{"formula": "Cd2HgZnTe4", "sg": "Pm", "xc": "DFT (LDA)", "average volume per atom [Å³ per atom]": 31.9}
{"formula": "ZnGeO3", "sg": "No. 38", "xc": "DFT (LDA)", "average volume per atom [Å³ per atom]": 13.8}